Compound, Symmetry, Functional, Largest shear thickness coupling k2 [%], Largest clamped film e31f [C/m²], Largest harvesting figure [GPa]
Ni4TiGeO8, "F-43m, #216", r²SCAN+U and HSE06, 0.0, 0.03, 0.01